[transition-state theory on optB88-vdW//r²SCAN+rVV10 (no better than guessing on published processes)] bare tetragonal W2N(001), of the β-Mo2N type versus amorphous SiO2 with 4.1 OH per nm², initial uptake of RuO4 with no inhibitor, precursor at 10 Pa (remark: r2SCAN+rVV10 missed its lab check on sticking probabilities; first steps on ideal surfaces, not a film's selectivity; one patch of a glass that a learned potential made; the limits are for a further step that takes 1 s or no time; the slab has a lower form; this approach missed its lab check on selectivity; uptake on W2N(001) may be too high): lower bound on log₁₀(r_W2N(001)/r_SiO2) at 150 °C = 10.1, lower bound on log₁₀(r_W2N(001)/r_SiO2) at 250 °C = 9.0, lower bound on log₁₀(r_W2N(001)/r_SiO2) at 350 °C = 8.2, upper bound on log10(r_W2N(001)/r_SiO2) at 150 °C = 22.2, upper bound on log10(r_W2N(001)/r_SiO2) at 250 °C = 21.1, upper bound on log10(r_W2N(001)/r_SiO2) at 350 °C = 20.3